compound  space group  system  method  mean transverse strain ε_trans [%]
In2SbAs  P-4m2  -1.5% uniaxial strain along [001]  PBE  0.541
W5Mo2N7  P-6m2, hexagonal  uniaxial strain ∥ [0001]: -2%  r2SCAN  0.628
Cu2FeSnS4  I-42m, tetragonal  uniaxial strain ∥ [110]: +4.5%  PBE  -1.444
Sn3S5Se  P3m1  +1% uniaxial strain along [11-20]  PBE+D3(BJ)  -0.299
KCo2SbAs  I4mm, tetragonal  uniaxial strain ∥ [001]: -0.75%  PBEsol  0.164
Cu2H2OS  Pm, monoclinic  uniaxial strain ∥ [010]: -0.8%  PBE  0.389
AlGaZnO4  R3m, rhombohedral  uniaxial strain ∥ [11-20]: -1.5%  PBE  0.586
IrAl2  P4/mmm  +1.5% uniaxial strain along [110]  PBEsol  -0.530